Computed values

| compound | symmetry | functional | result | lab value |
|---|---|---|---|---|
| Lu2PbS4 | Pnma, No. 62 | r2SCAN | volumetric mass density 6.91 g/cc; decomposition energy (negative if stable) -10 meV/atom; energy of cohesion 5.19 eV atom⁻¹ | Lu2PbS4 (phase not stated): density = 6.964 g/cm³ (orthorhombic, X-ray density) |
| B2Fe2Lu | I4/mmm, No. 139 | r2SCAN | volumetric mass density 9.30 g/cc; decomposition energy (negative if stable) 43 meV/atom; energy of cohesion 5.63 eV atom⁻¹; density of states at the Fermi level 0.31 per eV per atom | - |